PBEsol run on TiNi4Cu in #216 finished: Hill-averaged shear modulus GH = 103.3 GPa, Hill-averaged Young's modulus = 265.6 GPa, elastic constant C11 = 318.6 GPa, elastic constant C12 = 150.8 GPa, elastic constant C44 = 118.7 GPa, ν_VRH = 0.286
PET-OMat-S (machine-learned potential) run on BeZnGe2As4 in I-4 finished: Hill-averaged shear modulus GH = 42.31 GPa, Hill-averaged Young's modulus = 103.6 GPa, frequency of the highest optical mode at Γ in the computed cell = 501.5 cm^-1, energy relative to the composition-weighted average of ZnGeAs2 and BeGeAs2 in their I-42d forms = 9.374 meV/atom, ν_VRH = 0.224, longitudinal wave speed cL in a polycrystal = 4.915 km s⁻¹